Compound  Space group  System  Method  Remark  Result
In2V2O7  C2/m, monoclinic  (110) surface plane, 15.4 Å film  HSE06  -  total magnetic moment per atom 0.06 Bohr magnetons per atom
Ta6WMo5  C2/m, monoclinic  hafnium replacing molybdenum (Hf_Mo) (site 3 of 3), 1 in 10  PET-OMat-S (machine-learned potential)  -  energy of substitution 0.91 eV
Ta3TiC4  R-3m, rhombohedral  (11-20) surface plane, 7.8 Å film  PBEsol  -  DOS near EF (about ±0.2 eV) 0.351 states/eV per atom
Mg6SiCTe2  Fm-3m  -  revTPSS  -  formation energy from the elements -0.33 eV/atom
BaPb5HfO8  Immm, orthorhombic  -  SevenNet-0 (machine-learned potential)  -  Debye temperature from elastic wave velocities 243.0 K
FeNi5  Cmmm  (010) surface, 10.4 Å film  PBEsol  -  total magnetic moment per atom 1.01 Bohr magnetons per atom
PtHg  P4/mmm  (110) surface, 4.2 Å film  PBEsol  -  vacuum work function 5.02 eV
CoNiCu2  P3m1  -  MACE-MPA-0 (machine-learned potential)  -  stiffness matrix element C44 51.17 GPa; ν_VRH 0.320; vL (polycrystal) 5.281 km s⁻¹; polycrystalline transverse sound velocity 2.719 km s⁻¹; Debye temperature from elastic wave velocities 402.1 K
Ti2CoAl2  I4mm, tetragonal  -  WC  -  DOS near EF (about ±0.4 eV) 0.826 states/eV per atom
Au2SnSb  R3m, rhombohedral  (11-20) surface plane, 6.2 Å film  HSE06  -  calculated bandgap energy 0.00 eV
Pd6SiSb2  P31m, trigonal  -  r2SCAN  -  DOS near EF (about ±0.4 eV) 0.339 states/eV per atom
RuBiAs  P21/c, monoclinic  (010) surface plane, 9.7 Å film  SG4  doubtful: it includes the strain energy of another functional's geometry  specific surface energy 1.05 J/m²
Sr2Bi2O2Te3  C2/m, monoclinic  neutral tellurium-on-bismuth antisite (Te_Bi), 27-atom cell, from the pure elements  PBEsol  -  energy of formation 1.35 eV
ScNbC2  P63/mmc, hexagonal  (11-20) surface plane, 8.0 Å film  HSE06  -  DOS near EF (about ±0.2 eV) 0.345 states/eV per atom
Al3B5N5P3  Cm, monoclinic  atomically thin sheet, 2 layers  LDA  doubtful: the cell may not be fully relaxed  EA 4.46 eV
KMnSbI6  P312, trigonal  (11-20) surface plane, 11.3 Å film  PBEsol  -  calculated bandgap energy 1.41 eV
Mo2RhPt  P4/mmm, tetragonal  neutral rhodium-on-molybdenum antisite (Rh_Mo), 32-atom cell  HSE06  -  DOS near EF (about ±0.4 eV) 0.534 states/eV per atom
Ca2Ir4ZnP3  P-4m2, tetragonal  neutral zinc-on-phosphorus antisite (Zn_P) (5-fold site), 30-atom cell  PBEsol  -  DOS near EF (about ±0.4 eV) 0.361 states/eV per atom
CdIn11Al12N24  Amm2, orthorhombic  -  HSE06  -  calculated widest DOS gap near the Fermi level EF 1.022 eV; calculated gap between the highest occupied and lowest unoccupied levels 0.465 eV; maximum atom-resolved spin moment 0.334 μ_B
Ta7Mo  P2/m, monoclinic  neutral molybdenum-on-tantalum antisite (Mo_Ta) (site 2 of 4), 32-atom cell, Ta-rich  PET-MAD-S 1.6 (machine-learned potential)  -  energy of formation 0.00 eV
Mg6MnGa2  P-62m, hexagonal  (10-10) surface plane, 13.9 Å film  HSE06  not the ground state  total magnetic moment per atom 0.47 Bohr magnetons per atom
La7Bi3N2  I4/mmm, tetragonal  neutral bismuth monovacancy (V_Bi) (12-fold site), 24-atom cell  r2SCAN  -  DOS near EF (about ±0.4 eV) 0.861 states/eV per atom
Au5AgZn4  P4/mmm, tetragonal  -  PET-MAD-S 1.6 (machine-learned potential)  -  volume 16.1 A^3/atom
Sn3PtS8  R-3m, rhombohedral  -  r²SCAN+D3(BJ)  -  directionally averaged hole effective mass (harmonic mean) 0.982 m_e